{"formula": "triclinic ZrHfO4", "sg": "P-1", "case": "P incorporated on the Zr sublattice, ordered structure, atoms exchanged with the bulk elements", "xc": "HSE06 hybrid DFT", "remark": "a hybrid suits this metal reservoir poorly; not checked against measurements", "E_form (EF at midgap) [eV]": 6.32, "thermodynamically stable charge state at EF = E_VBM + Eg/2 [e]": 1, "ΔEf(q = +1) with the Fermi energy at the VBM [eV]": 3.60, "ΔEf(q = -1) with the Fermi energy at the VBM [eV]": 10.04}
{"formula": "a-InGaZnO4 (cooling rate 3 K/ps)", "case": "O atom (bonded to 2 In, 1 Ga and 1 Zn; 3.68 Å from the defect) at an O vacancy (charge 0; the missing O was bonded to 1 In, 1 Ga and 2 Zn; nearest metals Ga at 1.6 Å, Zn at 1.9 Å, Zn at 2.5 Å, In at 2.5 Å and Ga at 3.5 Å)", "xc": "r2SCAN meta-GGA", "remark": "not checked against measurements; a learned potential made the glass; with the core hole its sign may differ", "ΔEB(O 1s, initial state) with respect to the pristine-film O average [eV]": 0.35, "O 1s BE shift (initial state only, same atom, defective minus pristine) [eV]": 0.04}
{"formula": "gaseous Nb(NtBu)⁻", "case": "triplet, anion of: (tert-butylimido)niobium", "xc": "ωB97M-V//ωB97X-D3(BJ)", "remark": "the singlet is spin-contaminated, so the true gap is probably about twice this", "singlet energy relative to the triplet (without ZPE) [eV]": 0.40}
{"formula": "β-Ga2O3", "case": "Ag in an interstitial position", "xc": "G0W0@r2SCAN + r2SCAN relaxation energies", "remark": "a lower state may be missing; less sure for a partly filled d or f shell; an unsure finite-size correction; the host's gap may be too narrow; not converged with the cell's size; not checked against measurements", "charge-state transition level (2+/3+) referenced to the VBM [eV]": 0.76}
{"formula": "Mo(NH)(OH)Cl2* → Mo(NH)Cl2* + OH* on the Mo/N-terminated β-Mo2N(001) surface", "xc": "r2SCAN+rVV10//rev-vdW-DF2", "remark": "this method puts whole depositions too far uphill; the program warned about an electronic state", "ΔrE for separately adsorbed species [eV]": 0.82}
{"formula": "two-atom system of uncharged H and Lu in free space", "case": "lowest-energy spin-unrestricted solution found", "xc": "scalar-relativistic PBE0", "remark": "unlike r2SCAN's", "Nα − Nβ at R = 0.5 Å": 0.00}
{"formula": "the gas-phase dissociation 2-C4F6 → CF3CC + CF3", "case": "parent molecule: hexafluoro-2-butyne", "xc": "r2SCAN-D4//ωB97X-D3(BJ)", "remark": "not checked against measurements", "bond dissociation energy (BDE) at 0 K [eV]": 5.08}
{"formula": "amorphous Al2O3 with 7.2 OH groups per square nanometer and the Mo(C6H6) adsorbate left when Mo(C6H6)2 reacts and C6H6 leaves", "case": "reaction Mo(C6H6)* + H2 → Mo(H2)* + C6H6 (with the co-reactant's H-H bond parted), surface cell area 1.11 nm²", "xc": "HSE06-D3(BJ)//r2SCAN+rVV10", "remark": "not checked against measurements; one patch of a glass that a learned potential made; the precursor's own reaction is doubtful; the slab has a lower form", "reaction energy from the separated reactants to the separated products [eV]": 1.00}
{"formula": "PtSi", "sg": "Pnma", "case": "randomly placed Si atoms on Pt sites, 3.0 per 100 lattice sites, or 6% of the Pt sites", "xc": "DFT (PBEsol)", "remark": "the perfect host distorts too; many defects may have changed form on relaxing", "minimum interatomic distance r_min for Pt-Pt pairs [Å]": 2.76, "d_min(Pt–Si) [Å]": 2.32, "minimum interatomic distance r_min for Si-Si pairs [Å]": 2.23}
{"formula": "oxygen solute at the Σ3[1-10](111) symmetrical tilt grain boundary in body-centered cubic molybdenum", "case": "Mo-site substitution at the site of greatest compression, GB area per solute 0.69 nm²", "xc": "r2SCAN meta-GGA", "remark": "this method missed its lab check; the solute relaxes over 1 Å off that site", "E_seg relative to an interstitial site in bulk Mo (negative if bound) [eV]": -2.02}
{"formula": "gas-phase dissociation Mo(O)EtCl⁻ (rearranged) → MoOCl⁻ + C2H5", "xc": "ωB97M-V//ωB97X-D3(BJ)", "remark": "not checked against measurements; a ground state's spin is unsure", "dissociation energy at 0 K [eV]": 3.57}
{"formula": "Si(111) terminated with one Cl per outermost Si atom", "case": "etch step (*Si)SiCl3 → *SiCl + SiCl2(g) (SiCl2 leaving; once the site has reacted with 2 HCl), 1.15 nm² supercell", "xc": "rev-vdW-DF2//r2SCAN+rVV10", "remark": "not checked against measurements; includes the strain of a crowded layer", "ΔEr for forming the adsorbed products, before they desorb [eV]": -0.16}
{"formula": "hydroxylated m-HfO2(-111) with terminal and bridging OH coverages of 2.3 and 2.3 nm⁻²", "case": "surface O atom (bonded to H and 2 Hf; donating an H bond to O; 0.6 Å below the surface's top heavy atom; one of 3 alike)", "xc": "HSE06 ΔSCF on r2SCAN+rVV10 geometries", "remark": "its lab check passed, but had no case like this", "O 1s core ionization energy (vacuum-level reference, calibrated using one measured peak) [eV]": 536.22, "binding energy offset of the oxygen 1s photoemission peak from the substrate's own peak [eV]": 1.02}
{"formula": "4H-SiC(0001), with one H on each top Si atom", "case": "etch step (*C)2SiF2 + HF(g) → (*C)SiF3 + *CH (HF breaking the Si-C back bond; once the site has reacted with 1 HF), 0.98 nm² cell", "xc": "HSE06-D3(BJ)//r2SCAN+rVV10", "remark": "not checked against measurements; on the hexagonally stacked one of this polytype's two terraces", "adsorption energy ΔE_ads of the unreacted species (more negative = more strongly bound) [eV]": -0.19}
{"formula": "wurtzite AlN with 12.5% Sr and 12.5% Sn on the cation sublattice", "case": "stress-free, Al36Sr6Sn6N48 SQS supercell, one configuration", "xc": "HSE06 hybrid DFT", "remark": "the same calculation in r2SCAN+rVV10 missed its lab check", "εxx^∞ (x ⊥ c)": 4.70, "ε∞ parallel to c": 4.81}
{"formula": "gaseous GeCl4(NHMe2)", "case": "name: tetrachloro(dimethylamine)germanium", "xc": "PBE0-D3(BJ)//ωB97X-D3(BJ)", "remark": "not checked against measurements", "VIE [eV]": 10.15, "adiabatic ionization energy (AIE) with the cation as a loose complex of fragments [eV]": 7.97, "vertical electron affinity [eV]": 0.71, "adiabatic electron affinity (EA_a) [eV]": 1.97, "vertical photodetachment energy of the anion [eV]": 3.06}
{"formula": "copper at the [1-10] tilt Σ11 (113) symmetric coincidence-site-lattice grain boundary in FCC Ir", "case": "lowest-energy site, one solute atom per 0.86 nm²", "xc": "r2SCAN meta-GGA", "closest Cu-Ir separation at the solute atom [Å]": 2.55, "Bader partial charge of the Cu impurity atom [e]": 0.38, "volume of the Voronoi polyhedron around the Cu solute [Å3]": 14.5}
{"formula": "tetragonal (P42/nmc) ZrO2 doped with Y on 6.25% of the cation sites, with compensating vacancies on 1.56% and uncompensated vacancies on 1.56% of the O sites", "case": "stress-free, Zr30Y2O62 SQS supercell, one configuration", "xc": "DFT-LDA", "remark": "not checked against measurements", "one third of the trace of the optical dielectric tensor": 5.82}
{"formula": "β-Si3N4(0001) with 6.0 NH2 and 6.0 NH per nm²", "case": "reaction N-H* + Hf(NEtMe)4 → N-Hf(NEtMe)3* + HNEtMe (first ligand exchange), 1.50 nm² cell", "xc": "rev-vdW-DF2//r2SCAN+rVV10", "remark": "not checked against measurements", "E_ads of the unreacted molecule (negative = bound) [eV]": -0.83, "reaction energy from separated reactants to separated products [eV]": -0.45, "reaction energy from separated reactants to separated products, best site found [eV]": -0.52, "reaction energy from separated reactants to adsorbed products, before desorption [eV]": -0.20}
{"formula": "CHC adsorbed on Rh(111) already carrying 6.0 O adatoms per square nanometre", "case": "supercell area of 1.01 nm²", "xc": "r2SCAN+rVV10//rev-vdW-DF2", "remark": "the same calculation in rev-vdW-DF2 missed its lab check on clean surfaces; the slab's lower magnetic state isn't used", "formation energy relative to CH4(g) and H2(g) [eV]": 3.36, "adsorption energy penalty vs. the clean surface (positive = weaker binding) [eV]": 0.79}
{"formula": "gas-phase dissociative electron attachment e⁻ + SnCl3(OMe) → SnCl3⁻ + OCH3", "xc": "B2GP-PLYP-D3(BJ)//ωB97X-D3(BJ)", "remark": "not checked against measurements", "minimum energy thermochemically required for the reaction at 0 K [eV]": -1.06}
{"formula": "gaseous W(O)Me⁺", "case": "triplet, cation of: methyloxotungsten", "xc": "ωB97X-D3(BJ)", "W Hirshfeld charge [e]": 1.07, "O Hirshfeld charge [e]": -0.16, "Hirshfeld charge of the methyl ligand [e]": 0.09, "Hirshfeld atomic spin population of tungsten": 2.00, "Hirshfeld atomic spin population of oxygen": -0.06, "Hirshfeld spin population on the methyl ligand": 0.06}
{"formula": "Ru(0001) with 1 ML of H in fcc hollow sites", "case": "reaction SiMe3(NMe2) → SiMe3* + NMe2* (SiMe3(NMe2) = (dimethylamino)trimethylsilane), supercell area 1.01 nm², p_gas = 10 Pa", "xc": "transition-state theory on r2SCAN+rVV10", "remark": "this method missed its lab check on sticking probabilities; another reaction may be faster; with estimated vibrations", "log10 of the frequency factor for reaction of the adsorbed molecule in s⁻¹ at 250 °C": 12.1, "lg(k/s⁻¹) for the reaction starting from the adsorbed state, 250 °C": -10.3}
{"formula": "Cl_1 on monolayer MoS2", "xc": "transition-state theory on r2SCAN+rVV10", "remark": "this method missed its lab check on barriers; the prefactor is assumed, and may be tenfold off", "k_hop per path along the easiest direction (T = 25 °C) [s⁻¹]": 7.8e+07, "k_hop per path along the easiest direction (T = 100 °C) [s⁻¹]": 9.4e+08, "k_hop per path along the easiest direction (T = 250 °C) [s⁻¹]": 1.8e+10, "k_hop per path along the easiest direction (T = 400 °C) [s⁻¹]": 9.5e+10}
{"formula": "wurtzite AlN with La on 16.7% of the cation sites", "case": "(0001) film at +2% biaxial strain, one quasi-random Al40La8N48 cell", "xc": "r2SCAN meta-GGA", "remark": "not checked against measurements", "static dielectric tensor component ε11 = ε22 at constant strain (3 ∥ c)": 11.70, "c-axis static dielectric constant, strain-clamped": 13.49}
{"formula": "single Cu atom on unsupported pristine trigonal-prismatic (1H) monolayer WSe2 at 4% equibiaxial tensile strain", "xc": "r2SCAN+rVV10", "remark": "this method missed its lab check", "maximum binding energy over all sites, relative to the free atom (positive = bound) [eV]": 1.58, "energy at the penetration transition state, referenced to the free atom [eV]": -0.60, "energy of the Cu atom at its global minimum site, bulk Cu as reference [eV]": 2.56, "transition-state energy of through-layer migration, bulk copper as reference [eV]": 3.54}
{"formula": "two-atom system of uncharged Sn and Sb in free space", "case": "lowest state found, φ defined by V(r) = (Z_1Z_2e²/4πε_0r)φ(r)", "xc": "scalar-relativistic r2SCAN", "remark": "not checked against measurements", "screening function at an interatomic distance of 0.35 Å": 0.0896, "screening function at an interatomic distance of 0.4 Å": 0.0714, "screening function at an interatomic distance of 0.45 Å": 0.0584, "screening function at an interatomic distance of 0.5 Å": 0.0482, "screening function at an interatomic distance of 0.6 Å": 0.0329, "screening function at an interatomic distance of 0.7 Å": 0.0224}
{"formula": "gaseous InMe3(PMe3)", "case": "name: trimethyl(trimethylphosphine)indium", "xc": "ωB97M-V//ωB97X-D3(BJ)", "remark": "not checked against measurements", "VIE [eV]": 8.24, "IE_ad [eV]": 7.21}
{"formula": "gas-phase dissociative ionization e⁻ + GeCl3(OEt) → GeCl3 + OEt⁺ (rearranged) + 2 e⁻", "xc": "B2GP-PLYP-D3(BJ)//ωB97X-D3(BJ)", "remark": "not checked against measurements", "minimum energy thermochemically required for the reaction at 0 K [eV]": 10.02}
{"formula": "reaction CNH2* → CNH* + H* on Si-terminated ZrSi2(021) (axes c < a < b)", "xc": "optB88-vdW//rev-vdW-DF2", "remark": "the same calculation in rev-vdW-DF2 missed its lab check", "activation barrier relative to the adsorbed reactant [eV]": 0.83}
{"formula": "gas-phase reaction ScCp3 → ScCp2 + Cp", "xc": "a collision-limit estimate on PBE0-D3(BJ) with Lindemann falloff", "remark": "not checked against measurements", "log₁₀ kub (s⁻¹), upper bound at T = 300 °C and p(N2) = 100 Pa": -4.4}
{"formula": "aqueous [Pd(NO3)(OH)(H2O)2]", "case": "square planar, singlet, ligand bound by 1 O; ligand, in any protonation state: nitrate", "xc": "ωB97M-V/SMD//B3LYP-D4 with 12 explicit outer waters", "net intrinsic atomic orbital charge of the outer-sphere water molecules [e]": 0.12}